First-principles data

[r2SCAN on HSE06 geometries] m-zirconium(IV) oxide, complex formed by a C substitutional on O and a Cl substitutional on O (C_{O}–Cl_{O}), charge -2, spin 1/2, on the O site with 4 Zr at a mean 2.21 Å and the O site with 3 Zr at a mean 2.09 Å, about C1 symmetry, nucleus: Zr with 7 O at 2.06 to 2.29 Å, 5.55 Å from the atom with the most spin (remark: hardly checked against measurements for such a metal; much of the isotropic part may be the PAW potential's error; the isotropic part is numerically unsure by about 3 MHz; the orbital term is left out, and may be large; the isotropic part lacks core polarization; in a test radical the isotropic part was over 25% off the all-electron value): ⁹¹Zr isotropic hyperfine coupling constant = -4.76 MHz